Computed values

| Crystal | Space group | System | Theory | Remark | Result |
|---|---|---|---|---|---|
| Fe-Co-Al compound Fe5Co6Al | Immm | (001) facet, 11.9 Å film | DFT-PBEsol | - | N(E) within ~0.2 eV of E_F 0.654 states/eV per atom; degree of spin polarisation around E_F -44.92 %; maximum local spin moment 2.881 μB |
| La-Zn-In compound La2Zn2In | P4/mbm | (100) facet, 7.2 Å film | DFT-PBEsol | - | N(E) within ~0.2 eV of E_F 1.029 states/eV per atom |
| HfPd2Cu | - | (100) film, about 8 Å thick ({110} on the underlying tetragonal axes) | DFT-PBEsol | - | N(E) within ~0.2 eV of E_F 0.857 states/eV per atom |
| Ag3Al | C2/m | (100) surface, 6.0 Å film | DFT (LDA) | - | N(E) within ~0.2 eV of E_F 0.344 states/eV per atom |
| Sr2RhGa6 | P-3m1 | (10-10) surface, 10.4 Å film | DFT-PBEsol | - | N(E) within ~0.2 eV of E_F 0.469 states/eV per atom |
| Sr-Mg compound Sr4Mg3 | - | (110)-oriented film, about 9 Å thick | DFT (r2SCAN) | - | N(E) within ~0.2 eV of E_F 0.868 states/eV per atom |
| Mg-Sc-Rh-Zn compound MgScRhZn | F-43m | (110) facet, 11.3 Å film | BEEF-vdW | - | N(E) within ~0.2 eV of E_F 0.731 states/eV per atom |
| Au-Zn-Sn compound Au3ZnSn3 | R-3 | (0001) facet, 11.5 Å film | DFT-PBEsol | - | N(E) within ~0.2 eV of E_F 0.458 states/eV per atom |
| Mg-In compound MgIn2 | P-62m | (10-10) facet, 9.7 Å film | DFT-PBEsol | doubtful | N(E) within ~0.2 eV of E_F 0.644 states/eV per atom |
| Sc-Ag-Zn compound ScAg8Zn2 | - | (110)-oriented film, about 8 Å thick (on the ordered crystal's own axes), with Cu for the outermost Ag | DFT (r2SCAN) | - | N(E) within ~0.2 eV of E_F 0.427 states/eV per atom |
| Ca-Au-In-Ga compound CaAuInGa | C2/m | (100) facet, 5.2 Å film | HISS | - | N(E) within ~0.2 eV of E_F 0.432 states/eV per atom |
| marcasite-type NiSe2 | Pnnm | (001) surface, 5.4 Å film | DFT (r2SCAN) | - | N(E) within ~0.2 eV of E_F 0.572 states/eV per atom |
| Rh4Cu | R-3m | (10-11) surface, 9.2 Å film | DFT-PBEsol | doubtful | N(E) within ~0.2 eV of E_F 1.437 states/eV per atom |
| Co-Pt compound CoPt3 | - | (111)-oriented film, about 11 Å thick, with Zn for the outermost Co | DFT (LDA) | - | N(E) within ~0.2 eV of E_F 1.355 states/eV per atom; degree of spin polarisation around E_F -32.43 %; maximum local spin moment 1.847 μB |
| Co-Ni-In compound Co4NiIn5 | P4/mmm | (110) facet, 4.4 Å film | HSE12 | - | N(E) within ~0.2 eV of E_F 0.252 states/eV per atom; degree of spin polarisation around E_F 15.81 %; maximum local spin moment 1.983 μB |
| Fe-Pd-Al compound Fe2Pd8Al | C2/m | (001) facet, 5.8 Å film | DFT-PBEsol | - | N(E) within ~0.2 eV of E_F 0.837 states/eV per atom; degree of spin polarisation around E_F -38.14 %; maximum local spin moment 3.358 μB |
| Cr2AgS4 (chromium silver sulfide) | C2/m | - | hybrid DFT (HSE06) | - | N(E) within ~0.2 eV of E_F 0.273 states/eV per atom; degree of spin polarisation around E_F 57.95 %; maximum local spin moment 2.925 μB |
| Nb-V-Mo compound Nb2V3Mo2 | R-3m | - | DFT-PBEsol | - | N(E) within ~0.2 eV of E_F 1.162 states/eV per atom |
| L10 AuCu | P4/mmm | - | DFT-PBEsol | - | N(E) within ~0.2 eV of E_F 0.292 states/eV per atom |
| V-Pt compound VPt8 | - | (110)-oriented film, about 12 Å thick, with Au for the outermost Pt | v2-sregTM | - | N(E) within ~0.2 eV of E_F 0.784 states/eV per atom |
| Al-Cu compound Al2Cu | - | (010)-oriented film, about 8 Å thick ({110} on the underlying cubic axes), with Co for the outermost Cu | rev-vdW-DF2 | doubtful | N(E) within ~0.2 eV of E_F 0.451 states/eV per atom |
| Pd4AuSn | C2/m | (100) surface, 12.5 Å film | r²SCAN+SOC | - | N(E) within ~0.2 eV of E_F 0.419 states/eV per atom |
| CaPdGe (calcium palladium germanide) | P21/c | (010) facet, 11.4 Å film | DFT (r2SCAN) | - | N(E) within ~0.2 eV of E_F 0.455 states/eV per atom |
| HfRhPdSn | F-43m | - | HSE03 | - | N(E) within ~0.2 eV of E_F 0.468 states/eV per atom; average v_F 4.862 10⁵ m/s |